{"compound": "C2BiSbO6", "space_group": "R3m", "method": "optPBE-vdW", "CBM effective mass [m_e]": 0.40}
{"compound": "InGaBP3", "space_group": "P6_3mc", "system": "(0001) plane strained biaxially by -1%", "method": "r2SCAN", "lowest q = 0 optical phonon frequency ν_opt (minus sign if imaginary) [1/cm]": 42.32}
{"compound": "TiNiCuAl", "space_group": "F-43m", "system": "(001) plane strained biaxially by +0.5%", "method": "r2SCAN", "average volume per atom [Å^3/atom]": 12.9}
{"compound": "AgCu2AsSe4", "space_group": "Pmn2_1", "system": "in the unit cell of AgCu2AsS4", "method": "LDA", "DOS within ~0.4 eV of EF [states/eV per atom]": 0.549}
{"compound": "Ba2AuInO4", "space_group": "P4/mmm", "method": "PBEsol", "absorption index k at 193 nm": 1.063}
{"compound": "V2CuSi", "space_group": "P4/mmm", "method": "PBEsol", "single-crystal elastic constant C33 [GPa]": 327.8, "single-crystal elastic constant C44 [GPa]": 140.3, "direction-averaged ωp [eV]": 4.808, "Drude plasma frequency for light polarized in the basal plane [eV]": 5.063, "ħω_p,c [eV]": 4.252, "orientation-averaged ρλ product [10⁻¹⁶ Ω m²]": 10.04}
{"compound": "Cu3In", "space_group": "Pm-3m", "method": "OFR2", "DOS within ~0.2 eV of EF [states/eV per atom]": 0.286, "mean magnitude of the group velocity on the Fermi surface [10⁵ m/s]": 11.55}
{"compound": "FrBiCl6", "space_group": "R-3", "method": "SOGGA", "remark": "without LO-TO splitting", "highest Γ-point phonon frequency [1/cm]": 277}
{"compound": "TaNb5N6", "space_group": "P-62m", "method": "PBEsol", "average volume per atom [Å^3/atom]": 10.4}
{"compound": "TaAl2W6Ti3", "space_group": "Imm2", "method": "vdW-DF", "remark": "doubtful: it includes the strain energy of another functional's geometry", "enthalpy of formation [eV atom⁻¹]": -0.06}
{"compound": "SrPbBr2Cl2", "space_group": "P-4m2", "method": "r2SCAN", "average volume per atom [Å^3/atom]": 31.3}
{"compound": "HfTiO", "space_group": "P3m1", "method": "SCAN+rVV10", "enthalpy of formation [eV atom⁻¹]": -1.96}